## BN (space group F-43m), Cu at the B position, net spin 3 μB at charge +1 and 2 μB at charge 0
HSE06 results
configuration-coordinate difference ΔQ between the q = +1 and q = 0 equilibrium geometries: 0.77 amu^½ Å
largest shift in atomic position between the relaxed +1 and 0 charge states: 0.07 Å

## a-In-Ga-O (cation ratio In:Ga = 1:5), O atom (bonded to 2 In and 1 Ga at 1.82 to 2.20 Å), defect-free, melt-quenched sample 7
r²SCAN with semicore states results
remark: such values missed their lab check; a learned potential made the glass
¹⁷O quadrupolar coupling constant C_Q: -3.36 MHz

## alpha-Al2O3 (space group R-3c, no. 167), C–Mg complex (C(Al)–Mg(Al)), -1 charge state, S = 1/2, symmetry close to C1
PBEsol on HSE06 geometries results
total spin population on the Al atoms: 0.06 electrons
total spin population on the C atoms: 0.66 electrons
total spin population on the Mg atoms: 0.00 electrons
total spin population on the O atoms: 0.28 electrons

## the reaction Si3H8* → SiH3SiHSiH3* + H* on Si-terminated MnP-type RhSi(011) (axes b < a < c) precovered with 12.6 Si per nm², 1.58 nm² cell
RPBE//rev-vdW-DF2 results
remark: not checked against measurements; the search may have missed a lower arrangement of the layer
energy of reaction with all species adsorbed separately: -0.90 eV

## pristine copper (100) substrate, C atom (in CH3; bonded to 3 H, and to 2 Cu of the surface; one of 2 alike) of reacted InMe3 (split into CH3In (on Cu) and 2 × CH3 (on Cu)), adsorption density 0.99 nm⁻²
PBEsol ΔSCF on r²SCAN+rVV10 geometries results
remark: its lab check passed, but had no case like this; other products may be lower
EB(C 1s) (EF = 0, calibrated to one experimental line): 283.59 eV

## a-InGaZnO4 cooled at a rate of 3 × 10¹² K/s, random atom, pristine
r²SCAN ΔSCF results
remark: not checked against measurements; a learned potential made the glass
average O 1s binding energy shift of 64 sites with respect to the O average in the defect-free film: 0.01 eV
O 1s core-level shift (CLS) from the mean O 1s BE of the defect-free film, minimum across 64 sites: -0.83 eV
ΔBE(O 1s) relative to the O mean in the defect-free film (max of 64 sites): 0.97 eV
1σ scatter in ΔEB(O 1s) over 64 sites: 0.42 eV
O 1s core-level binding energy shift relative to the O average in the defect-free film, averaged over the 8 sites bonded to 2 Ga and 1 Zn: 0.26 eV

## monoclinic ZrO2 (space group P21/c), Ca on Zr's site next to Ta on Zr's site, charge -2, spin 1/2, about C1 symmetry, nucleus: Zr with 7 O at 2.07 to 2.27 Å, 3.46 Å from the atom with the most spin
HSE06 results
remark: not checked against measurements
e²qQ/h (⁹¹Zr): -19.4 MHz
η: 0.38

## Si0.5Ge0.5(100)-(2×1), with one H on each dimer atom, etch step (*Ge)(*Si)Si(OH)2 + H2O(g) + H2O(g) → (*Si)Si(OH)3 + *GeH + H2O(g) (H2O breaking the Si-Ge back bond, with a second H2O as the proton's relay; once the site has reacted with 1 H2O), at the Si that starts bonded to O at 1.64, O at 1.65, Si at 2.36 and Ge at 2.40 Å, whose 2.40 Å bond breaks, 1.22 nm² cell
RPBE//r²SCAN+rVV10 results
remark: not checked against measurements; one random arrangement of the alloy
coadsorption energy E_coads of both reactant molecules (negative = bound): -0.47 eV
ΣE(isolated products) − ΣE(isolated reactants): -0.06 eV
ΔE_rxn from isolated reactants to adsorbed products (before desorption): -0.03 eV
desorption energy E_des of the volatile product: -0.03 eV

## anatase TiO2 (I41/amd) with Zr on 1.56% of the Ti sites (4.6×10²⁰ cm⁻³), periodic array of neutral dopants, at the undoped r2SCAN lattice, no spin-orbit coupling
LAK on r²SCAN geometries results
remark: not checked against measurements
rms electron–impurity matrix element times supercell volume at momentum transfer 0.66 Å⁻¹, 0.12 eV from the band edge: 35 eV Å³

## silanol-terminated SiO2 (α-cristobalite, (101) face) with 4.9 single ≡Si–OH sites per nm², C atom (in a molecule with no bond to the surface; bonded to 3 H and O; one of 3 alike) of intact adsorbed SiMe(OMe)3, adsorption density 0.61 nm⁻²
HSE06 ΔSCF on r²SCAN+rVV10 geometries results
remark: not checked against measurements
core-level C 1s binding-energy shift (relative to C bonded to 3 H and O in gaseous SiMe(OMe)3): 0.36 eV

## cubic diamond (C), substitutional Ni dopant (Ni(C)), charge +1, spin 1/2, about C2v symmetry, nucleus: Ni with 4 C at 1.75 to 1.78 Å, part of the defect and with the most spin
DD-PBE0 on HSE06 geometries results
remark: not checked against measurements
NQCC of ⁶¹Ni: -61.5 MHz

## ordered Hf0.5Zr0.5O2 (space group Pc, no. 7), S substitutional on O (S(O)), O site, 1 Hf + 2 Zr neighbours at a mean 2.11 Å, net moment 0 μB at charge 0 and 1 μB at charge -1, metastable form at charge 0
HSE06 results
remark: such energies were too low in their lab check
vertical excitation energy from the defect level to the CBM, initial charge state -1: 1.21 eV

## Ga1 P1, antisite Ga on the P sublattice (Ga(P)), charge -1, spin 1/2, about Cs symmetry, nucleus: P with 4 Ga at 2.36 to 2.37 Å, 3.9 Å from the atom with the most spin, mean of 2 alike
HSE06 results
Voronoi spin population of the atom: 0.053 electrons
net s-electron spin within the atom's projector augmented-wave sphere: 0.004 electrons
net p-electron spin within the atom's projector augmented-wave sphere: 0.026 electrons
atomic d spin population ρd (PAW sphere): 0.002 electrons

## Hf1 O2 (space group Pca2_1, no. 29), Ta–Zr complex (Ta(Hf)–Zr(Hf)), charge -1, spin 1, about C1 symmetry, nucleus: Hf with 7 O at 2.05 to 2.23 Å, 3.42 Å from the atom with the most spin
r²SCAN on HSE06 geometries results
remark: the electron may be partly the host's own
Voronoi spin population of the atom: 0.014 electrons

## TiCl4 adsorbate on the Al termination of Al3Ti(110) with an existing C2H5 adlayer (5.7 C2H5 nm⁻²), surface cell area 1.4 nm²
rev-vdW-DF2 results
adsorption-induced work function change: 0.41 eV
upper end of the adsorbate's harmonic vibrational spectrum: 484 cm⁻¹

## O vacancy close to the o-HfO2(100)/a-SiO2 heterointerface, 5.0 Å into the amorphous SiO2 from interface 1, total charge 0, reaction: Si-Si + H2O → Si-OH + H-Si
r²SCAN+rVV10 results
remark: one path at one site in one model; may include a change elsewhere in the stack; the products have a lower arrangement; not checked against measurements
EFS relative to neutral site + H2O(g): -1.83 eV

## MoF6 on clean Al(111), non-dissociative adsorption, θ = 0.91 nm⁻²
r²SCAN+rVV10 results
remark: at best metastable, as a reacted form is lower in r2SCAN+rVV10; some Bader basins are ill defined
adsorbate charge state from Bader charge analysis (net charge, electron gain negative): -1.95 e

## gas-phase ion-pair formation e⁻ + W(NtBu)2(NMe2)2 → W(NtBu)2(NMe2)⁻ + NMe2⁺ (rearranged) + e⁻
PBE0-D3(BJ)//ωB97X-D3(BJ) results
remark: not checked against measurements
Eth (thermochemical, 0 K): 8.42 eV

## CoSi2 (space group Fm-3m), In on Co's site
r²SCAN results
In Bader charge: -0.17 e
magnetic moment on the In atom: 0 μ_B
V_rel: 18.6 Å³
d_min(In-Si): 2.60 Å

## bilayer of GaSe-type Ga2SSe (S-Ga-Ga-Se from the bottom) on HfS2 in AbC AbbA stacking, site order bottom to top, uppercase = anion, coherently strained layers
rev-vdW-DF2 results
remark: not checked against measurements; sensitive to the choice of valence shells
perpendicular distance between facing atomic planes of neighbouring layers: 3.001 Å

## WC (space group P-6m2), WC-type structure, under a constant hydrostatic pressure of 4 GPa, in shear on (0001) along [1-100], other stresses relaxed, stress and strain counted from the hydrostatic state
RPBE results
τ_true(γ = 1.4%): 4.22 GPa
τ_true(γ = 3.5%): 10.5 GPa
τ_true(γ = 7%): 20.3 GPa
τ_true(γ = 10.5%): 28.7 GPa
τ_true(γ = 12.2%): 31.8 GPa
τ_true(γ = 14%): 33.9 GPa

## Ga1 N1, As–Mn complex (As(N)–Mn(Ga)), charge +2, spin 1, about C3v symmetry, nucleus: Ga with 4 N at 1.91 to 2.01 Å, 2.91 Å from the atom with the most spin, mean of 3 alike
HSE06 results
⁶⁹Ga quadrupolar coupling constant CQ: 27.8 MHz
η: 0.42
Voronoi spin population of the atom: 0.007 electrons
net s-electron spin within the atom's projector augmented-wave sphere: 0.003 electrons
net p-electron spin within the atom's projector augmented-wave sphere: 0.006 electrons

## one argon atom introduced into the amorphous Ta36Si14N50 structure, in one cell, at the highest saddle of the easiest endless path, with nearby atoms N 2.45, N 2.46, Ta 2.52, N 2.54, N 2.56, Ta 2.58, Ta 2.64, Ta 3.09 Å away, without zero-point energy
RPBE on rescaled r²SCAN geometries results
remark: not checked against measurements; the glass itself settled at a site, which makes this unsure; the chain of hops may not join up in DFT; for H in metallic glasses such barriers are mostly above the measured ones; a learned potential made the glass
Ea for diffusion: 4.74 eV

## IrF adsorbed on Si-terminated IrSi(011) (axes b < a < c) precovered with 10.2 F per nm², 1.57 nm² cell
rev-vdW-DF2 results
remark: this method missed its lab check on clean surfaces; the surface itself rearranges; the layer rearranges into a lower form than its reference; the search may have missed a lower arrangement of the layer; may include a further rebuilding of the surface
ΔEf (vs. Ir(s), HF(g), H2(g)): 2.47 eV
ΔE_ads relative to the clean surface (positive = weaker adsorption): 1.83 eV